beta-gallium sesquioxide in C2/m, silicon replacing gallium next to zinc replacing gallium (SiGa–ZnGa), q = 0, 4-fold coordinated Ga site, host Ga–O bond lengths 1.84–1.87 Å by DFT-r2SCAN (remark: such values missed their lab check, which had only other elements) -> initial-state E_B(defective) − E_B(pristine) for Ga 2p, averaged over 2 atoms 2.9 Å from the defect center 0.06 eV, Ga 2p initial-state CLS (binding-energy scale, perfect-crystal reference) of one atom at a distance of 3.6 Å from the defect centre -0.08 eV, Ga 2p initial-state CLS (binding-energy scale, perfect-crystal reference) of one atom at a distance of 4.2 Å from the defect centre 0.22 eV, Ga 2p binding energy shift from the defect-free crystal in the initial-state approximation, for one atom 4.5 Å from the defect centre (lower value of 2 site types at this distance) -0.26 eV, Ga 2p BE shift vs. defect-free bulk in the initial-state approximation (single atom 4.5 Å from the defect centre, higher-valued of 2 environments at this distance) 0.27 eV
zinc-blende gallium monophosphide in F-43m, nitrogen replacing phosphorus next to sulfur replacing phosphorus (NP–SP), charge state +1 by DFT-r2SCAN (remark: such values missed their lab check, which had only other elements; one k-point can split like atoms by about 0.3 eV) -> Ga 2p initial-state CLS (binding-energy scale, perfect-crystal reference) of one atom at a distance of 4.2 Å from the defect centre 0.80 eV, initial-state E_B(defective) − E_B(pristine) for P 2p, averaged over 3 atoms 5.0 Å from the defect center 0.20 eV